{"compound": "the aqueous cleavage of the In-As bond of In(OH)2(H2O)-AsH2 (a cluster model of InAs) by water", "system": "6 further explicit waters, in pure water, hydrolysis", "method": "ωB97M-V/C-PCM//B3LYP-D4", "remark": "this method missed its lab check; the change with temperature is unreliable; the metal has fewer neighbors than in many solids, so may react far more easily than its film; the metal may hold too few waters; ωB97M-V's barriers on metals are below measured ones", "log10 of the Eyring rate per bond in s⁻¹ (80 °C, in pure water)": -6.8, "log10 of the Eyring rate per bond in s⁻¹ (160 °C, in pure water)": -3.3}
{"compound": "the aqueous cleavage of the Ti-N bond of Ti(OH)3-NH2 (a cluster model of the oxidised surface of a nitride of Ti) by HCl", "system": "3 further explicit waters, etchant at 1 mol/L, its parts already together, a path on which the metal first binds the new group", "method": "ωB97M-V/C-PCM//B3LYP-D4", "remark": "this method missed its lab check; the change with temperature is unreliable; the metal has fewer neighbors than in many solids, so may react far more easily than its film; the metal may hold too few waters; ωB97M-V's barriers on metals are below measured ones", "log10 of the Eyring rate per bond in s⁻¹ (80 °C, 1 mol/L of preassociated etchant)": 7.0}
{"compound": "Si–Si bond scission by HF2⁻ in water for the silicon model cluster SiH2(SiH3)–SiH3", "system": "no added explicit water, 1 mol L⁻¹ etchant, associative reaction path", "method": "PBE0-D3(BJ)/SMD//B3LYP-D4", "remark": "this method missed its lab check; the change with temperature is unreliable; with so few waters the barrier may be far off", "log10 of the Eyring rate per bond in s⁻¹ (80 °C, 1 mol/L of etchant)": -0.4}
{"compound": "aqueous OH⁻ attack on the Si-H bond of SiH(SiH3)2-H, a cluster model of silicon, in the presence of N(CH3)4⁺", "system": "1 M pre-complexed etchant, +3 explicit H2O, associative route", "method": "PBE0-D3(BJ)/SMD//B3LYP-D4", "remark": "this method missed its lab check; the change with temperature is unreliable; rough, as its top isn't a saddle", "log10 of the Eyring rate per bond in s⁻¹ (80 °C, 1 mol/L of preassociated etchant)": 1.1}
{"compound": "HF2⁻-mediated Hf–O bond breaking with NH4⁺ participation in the HfO2 model compound Hf(OH)3-OHf(OH)3 in water", "system": "route starting with metal binding of the new group, in 1 M pre-associated etchant with 3 extra explicit solvent waters", "method": "PBE0-D3(BJ)/SMD//B3LYP-D4", "remark": "this method missed its lab check; the change with temperature is unreliable; the metal has fewer neighbors than in many solids, so may react far more easily than its film; the metal may hold too few waters; ωB97M-V's barriers on metals are below measured ones; forms with a further bridge, which can be much lower, were left out", "log10 of the Eyring rate per bond in s⁻¹ (80 °C, 1 mol/L of preassociated etchant)": 5.0}
{"compound": "the aqueous cleavage of the Ge-O bond of Ge(OH)3-OGe(OH)3 (a cluster model of GeO2) by water", "system": "2 further explicit waters, in pure water, associative path", "method": "LC-ωPBE-D3(BJ)/SMD//B3LYP-D4", "remark": "this method missed its lab check; the change with temperature is unreliable", "log10 of the Eyring rate per bond in s⁻¹ (80 °C, in pure water)": 1.7, "log10 of the Eyring rate per bond in s⁻¹ (160 °C, in pure water)": 1.7}
{"compound": "aqueous hydrolysis of the silicon–nitrogen bond by H2O in silicon nitride modeled as the SiF3-NHSiF3 cluster", "system": "extra explicit H2O: 3, medium: pure water, mechanism: associative", "method": "r2SCAN-D4/SMD//B3LYP-D4", "remark": "this method missed its lab check; the change with temperature is unreliable; ωB97M-V's Si-N barriers are far below those from measured etch rates", "log10 of the Eyring rate per bond in s⁻¹ (80 °C, in pure water)": 8.5, "log10 of the Eyring rate per bond in s⁻¹ (160 °C, in pure water)": 8.1}
{"compound": "silicon nitride wet-etch step in which aqueous HF with HCl breaks the Si-N bond of the model cluster Si(NHSiH3)(NH2)2-NH2", "system": "1 M pre-complexed etchant, +3 explicit H2O, associative route", "method": "ωB97M-V/C-PCM//B3LYP-D4", "remark": "this method missed its lab check; the change with temperature is unreliable; ωB97M-V's Si-N barriers are far below those from measured etch rates", "log10 of the Eyring rate per bond in s⁻¹ (80 °C, 1 mol/L of preassociated etchant)": 8.4}
{"compound": "OH⁻-mediated Si–Ge bond breaking with N(CH3)4⁺ participation in the SiGe model compound Si(OH)3-GeH3 in water", "system": "1 M pre-complexed etchant, +3 explicit H2O, associative route", "method": "ωB97M-V/C-PCM//B3LYP-D4", "remark": "this method missed its lab check; the change with temperature is unreliable; ωB97M-V's barriers for Ge and SiGe are far above those from measured etch rates", "log10 of the Eyring rate per bond in s⁻¹ (80 °C, 1 mol/L of preassociated etchant)": 3.2}
{"compound": "aqueous cleavage of the Si-O bond of Si(OH)3-OC(O)CH3 (a cluster model of deposited SiO2) by OH⁻", "system": "3 additional explicit water molecules, 1 M etchant, associative mechanism", "method": "ωB97M-V/C-PCM//B3LYP-D4", "remark": "this method missed its lab check; the change with temperature is unreliable", "log10 of the Eyring rate per bond in s⁻¹ (80 °C, 1 mol/L of etchant)": 5.1}
{"compound": "aqueous-phase splitting of the Ga(OH)2(H2O)-OIn(OH)2(H2O) cluster at its Ga-O linkage by H3PO4 (model for IGZO, ITO and other In, Ga, Zn or Sn oxides)", "system": "3 extra explicit H2O, [etchant] = 1 M, incoming ligand coordinates to the metal first", "method": "ωB97M-V/SMD//B3LYP-D4", "remark": "this method missed its lab check; the change with temperature is unreliable; the metal has fewer neighbors than in many solids, so may react far more easily than its film; the metal may hold too few waters; ωB97M-V's barriers on metals are below measured ones; forms with a further bridge, which can be much lower, were left out", "log10 of the Eyring rate per bond in s⁻¹ (80 °C, 1 mol/L of etchant)": 6.1, "log10 of the Eyring rate per bond in s⁻¹ (160 °C, 1 mol/L of etchant)": 7.5}
{"compound": "aqueous-phase hydrolysis of the Nb-O linkage by H3O⁺ in the NbO(OH)2-ONbO(OH)2 cluster representing Nb2O5", "system": "microsolvated by 3 additional H2O, c(etchant) = 1 mol/L, bond hydrolysis", "method": "PBE0-D3(BJ)/SMD//B3LYP-D4", "remark": "this method missed its lab check; the change with temperature is unreliable; the metal has fewer neighbors than in many solids, so may react far more easily than its film; the metal may hold too few waters; ωB97M-V's barriers on metals are below measured ones; forms with a further bridge, which can be much lower, were left out", "log10 of the Eyring rate per bond in s⁻¹ (80 °C, 1 mol/L of etchant)": 7.6, "log10 of the Eyring rate per bond in s⁻¹ (160 °C, 1 mol/L of etchant)": 6.6}
{"compound": "aqueous cleavage of the Ge-Si bond of Ge(OH)-Si at a corner of a ten-atom cage cut from silicon and capped with H, as on a (111) face, with Si elsewhere (a cluster model of SiGe) by F⁻", "system": "explicit solvation by 3 extra waters, 1 molar etchant, direct channel, not via an adduct", "method": "r2SCAN-D4/SMD//B3LYP-D4", "remark": "this method missed its lab check; the change with temperature is unreliable; ωB97M-V's barriers for Ge and SiGe are far above those from measured etch rates", "log10 of the Eyring rate per bond in s⁻¹ (80 °C, 1 mol/L of etchant)": -8.0}
{"compound": "the aqueous cleavage of the Si-O bond of Si(OSiH3)F2-OSiH3 (a cluster model of SiO2) by water", "system": "4 further explicit waters, in pure water, associative path", "method": "LC-ωPBE-D3(BJ)/SMD//B3LYP-D4", "remark": "this method missed its lab check; the change with temperature is unreliable", "log10 of the Eyring rate per bond in s⁻¹ (80 °C, in pure water)": 3.8, "log10 of the Eyring rate per bond in s⁻¹ (160 °C, in pure water)": 3.6}
{"compound": "the aqueous cleavage of the Si-N bond of SiF3-NHSiH3 (a cluster model of silicon nitride) by H3PO4", "system": "4 further explicit waters, etchant at 1 mol/L, associative path", "method": "PBE0-D3(BJ)/SMD//B3LYP-D4", "remark": "this method missed its lab check; the change with temperature is unreliable; another path, with a much lower barrier, may be taken instead; ωB97M-V's Si-N barriers are far below those from measured etch rates", "log10 of the Eyring rate per bond in s⁻¹ (80 °C, 1 mol/L of etchant)": 6.6, "log10 of the Eyring rate per bond in s⁻¹ (160 °C, 1 mol/L of etchant)": 7.3}
{"compound": "Si–B scission in SiF3–BH3⁻ by OH⁻ in aqueous solution (cluster model for boron-doped Si)", "system": "3 additional explicit water molecules, 1 M etchant, associative mechanism", "method": "DLPNO-CCSD(T)/CBS//B3LYP-D4 plus ωB97M-V/SMD solvation", "remark": "this method missed its lab check; the change with temperature is unreliable; continuum solvation is poor at so high a charge", "log10 of the Eyring rate per bond in s⁻¹ (80 °C, 1 mol/L of etchant)": -6.6}